Calculated properties

## gaseous WCl5(NMe3), name: pentachloro(trimethylamine)tungsten
ωB97X-D3(BJ) results
W Hirshfeld charge: 0.49 e
lowest Cl Hirshfeld atomic charge: -0.18 e
maximum Cl partial atomic charge (Hirshfeld): -0.10 e
Hirshfeld partial charge on NMe3: 0.21 e
Hirshfeld spin density on W: 0.76
minimum Hirshfeld spin population on any Cl atom: -0.01